First-principles data

gas-phase dissociative electron attachment e⁻ + TaCl5(SMe2) → TaCl5⁻ + Me2S
functional: r2SCAN-D4//ωB97X-D3(BJ)
remark: not checked against measurements
thermochemical threshold Eth(0 K): -1.44 eV

reaction BCl3(OH2)(g) + e⁻ → BCl2(OH2)(g) + Cl⁻(g)
functional: PBE0-D3(BJ)//ωB97X-D3(BJ)
remark: not checked against measurements
thermochemical threshold Eth(0 K): 1.34 eV